First-principles data

A C atom (in a molecule with no bond to the surface; bonded to H and 2 N; C-N 1.32 to 1.36 Å) of intact adsorbed 1,2,4-triazole on amorphous SiO<sub>2</sub> bearing 4.1 OH groups per square nanometer (surface coverage 0.69 nm⁻²) was studied in HSE06 ΔSCF on r2SCAN+rVV10 geometries (remark: not checked against measurements; one small patch, and a learned potential made the glass; the surface is metastable, as it has a lower form), where its core-level C 1s binding-energy shift (relative to C bonded to H and 2 N in gaseous triazole, 1.32 and 1.36 Å from its heavy neighbours) equals 0.22 eV.